Compound  System  Functional  Remark  Binding energy per interface between layers [meV/Å^2]
6-layer MoS$_2$ stacked AbA BcB CaC BcB CaC AbA from bottom to top  sites labeled bottom to top, uppercase for anions and lowercase for cations  LDA  not checked against measurements; the LDA lacks long-range dispersion  12.56
5-layer stack of InSe in AbbA BccB CaaC BccB AbbA stacking  sites labeled bottom to top, uppercase for anions and lowercase for cations  rev-vdW-DF2  not checked against measurements; sensitive to the choice of valence shells  15.87